Calculated properties

Formula & Case & Functional & Remark & Lattice thermal conductivity at room temperature for a defect concentration of 1 × 10²¹ cm⁻³ [W m-1 K-1] \\
\hline
4H-silicon carbide & In atom occupying a C lattice site (In_C), 4H polytype, C(h) site, q = -1, no phonon-carrier scattering, directionally averaged & PBEsol (partly with r2SCAN force constants) + T-matrix and Boltzmann transport & the same calculation in r2SCAN missed its lab check on dopants that give free carriers; the defect's scattering is probably a little low; rough, as it's largely extrapolated to long waves; from a small supercell, whose images affect the defect strongly & 40.9 \\